HSE06 gives C11H11N3S2 (P-1) a calculated least direct gap of 3.74 eV and a calculated band gap with spin-orbit coupling of 3.71 eV.
r²SCAN predicts that monoclinic Ni2PtCu2Ga2 (C2/m, No. 12) has a volume of 12.5 Å³ per atom.
r²SCAN predicts that cubic Ba2LaOsO6 (Fm-3m, No. 225) has a formation energy of -2.67 eV per atom.
r²SCAN gives monoclinic Sr2Co2Ge2C (C2/m, No. 12) a states at the Fermi level per eV per atom of its element (Sr 4d) of 0.32, a states at the Fermi level per eV per atom of its element (Co 3d) of 0.68, a states at the Fermi level per eV per atom of its element (Ge 4s) of 0.019, a states at the Fermi level per eV per atom of its element (Ge 4p) of 0.42 and a states at the Fermi level per eV per atom of its element (C 2p) of 0.20.